According to r2SCAN+rVV10, wurtzite AlN with Ca on 16.7% of the cation sites and Zr on 16.7% of the cation sites ((0001) film at -1% biaxial strain, one quasi-random Al32Ca8Zr8N48 cell, uniform polarization reversal through the layered hexagonal structure) (remark: not checked against measurements) has a switching barrier Eb of 364.0 meV per formula unit, an energy of the polarization-reversed state with respect to the starting state, for a fixed dopant arrangement of -16.7 meV per formula unit and a switched charge density along c divided by two (Ps) of 116.9 μC/cm².
At the RPBE//rev-vdW-DF2 level, the surface reaction CHCHCHC(ads) + O(ads) → CCHCHC(ads) + OH(ads) on Ir(100) shows a ΔE‡ from the separately adsorbed reactants of 0.83 eV.
According to HSE06 ΔSCF on r2SCAN+rVV10 geometries, a C atom (bonded to 2 H, C and Si) of intact adsorbed (3-aminopropyl)triethoxysilane on hydroxylated m-ZrO2(-111) slab with 4.5 bridge-bonded OH per nm² of surface (adsorbate coverage of 0.75 per nm²) (remark: its lab check passed, but had no case like this; a bond of the surface opens) has a C 1s core-level binding energy (CLBE, from the surface's pre-adsorption vacuum level, aligned to one measured peak) of 289.86 eV.
According to DD-PBE0 on HSE06 geometries, O-site N next to La-site Si in A-type La2O3 (charge -1, spin 1/2, on the O site with 4 La at a mean 2.39 Å, about C1 symmetry, nucleus: N with 1 Si at 1.70 Å and 3 La at 2.50 to 2.58 Å, part of the defect, 4.24 Å from the atom with the most spin) (remark: this charge is never the stable one; the cell is far too small for this state) has a ¹⁴N isotropic hyperfine coupling constant of 0.42 MHz, a ¹⁴N dipolar HFCC A_dip (A∥ = A_iso + 2A_dip) of 0.05 MHz, an e²Qq/h (¹⁴N) of 0.80 MHz and a ∫(ρ↑ − ρ↓) dV over the atom's Voronoi cell of 0.001 electrons.
According to G0W0@ωB97X-D3(BJ)//ωB97X-D3(BJ), gaseous TeHCl (name: chlorohydridotellurium) has a binding energy of the occupied level numbered 1 from the HOMO, degenerate sets counted once of 8.8 eV.
At the HSE06 ΔSCF on r2SCAN geometries level, W-site Nb next to a H interstitial defect in 2H-WSe2 [No. 194] (2H polytype, at the measured lattice, charge 0, atom: Se with 2 W at 2.53 Å and 1 Nb at 2.55 Å, 2.6 Å from the defect) (remark: such values missed their lab check, which had only other elements) shows a Se 3d core-electron binding energy shift (ΔCEBE) relative to the pristine lattice of -0.25 eV.
At the r2SCAN+rVV10 level, the reaction In(CH3COO)2* + F* + CH3COOH(g) → In(CH3COO)3* + HF(g) at a top In atom (originally bonded to 3 O and 3 F) on surface-fluorinated bixbyite In2O3(111) (F coverage: 3.4 atoms/nm²) (1.78 nm² supercell) (remark: not checked against measurements; a state may be metastable) shows a reaction energy of the ligand uptake step of -0.14 eV.
At the BEEF-vdW on rev-vdW-DF2 geometries level, an ordered monolayer of the alcohol C10H5F17O (R-OH → RO* + ½ H2, R = 1H,1H,2H,2H-perfluorodecyl) on clean Au(111) (surface density 2.75 molecules per nm², 1 in each cell) (remark: not checked against measurements; without the herringbone reconstruction) shows an energy change per molecule on reaction of the gas with the uncoated surface (negative if energy is released) of 0.37 eV and a work function Φ of the uncoated substrate of 5.37 eV.